Calculated properties

When LaO₂Sr in I4₁/amd, no. 141 is calculated with r2SCAN, from the optical spectrum, the Drude plasma frequency is 4.82 eV.
When AlBa₂SbTe₅ in Pnma, no. 62 is calculated with r2SCAN+rVV10, the net magnetic moment μ is 0.00 Bohr magnetons per atom.